DFT results

Task: estimate the r2SCAN result for the coherent twin boundary on (111) in SiC [F-43m] (a rotation twin, with 10×10²⁰ free holes per cm³) (remark: not checked against measurements).
Answer: fault energy per unit area -4.8 mJ/m²